1. Te2Se (P63mc): DFT-HSE06 calculated band gap 0.80 eV
2. GdAg8Hg15ZnB7Se32 (P1): r²SCAN+rVV10 volume 23.8 Å³/atom
3. HfSnO3 (R-3): r²SCAN+rVV10 magnetic moment 0.00 μB/atom
4. B14As3P11 (R3m), interstitial H: the study of a defect (r²SCAN+rVV10, against HSE06's band edges) defect's formation energy in mid-gap, under the growth that favours it 3.05 eV
5. Sr3SbBr3 (Pmma), Se on Br's site: the study of a defect (r²SCAN, against HSE06's band edges, with one trapped carrier's self-interaction removed) defect's formation energy in mid-gap, under the growth that favours it 0.68 eV
6. La3O3(O2)2 (C2/m): DFT-r2SCAN formation energy -2.76 eV/atom
7. Mo5Ga(10-13) surface (P-3m1): DFT-r2SCAN work function 4.21 eV
8. Ca2ThB6C6 (Pbam): DFT-PBEsol bulk modulus 166 GPa
9. BaTi5Tc4 (P4/nmm): a learned potential, on a structure that the potential relaxed and DFT didn't volume by a learned potential, on a structure that it relaxed and DFT didn't 20.57 Å³ per atom, formation energy by a learned potential, on a structure that it relaxed and DFT didn't -0.237 eV per atom, energy above rivals by a learned potential, on a structure that it relaxed and DFT didn't 138 meV per atom
10. Ni11OsP4(010) surface (P1), non-spin-polarized: DFT-r2SCAN surface energy 1.55 J/m2
11. PtCd(210) surface (P213): DFT-r2SCAN work function 4.32 eV
12. hexagonal gallium(III) sulfide: DD-r²SCANH with spin-orbit coupling calculated band gap 3.48 eV [experimental value: Ga2S3 (Cc): band gap 3.2 eV]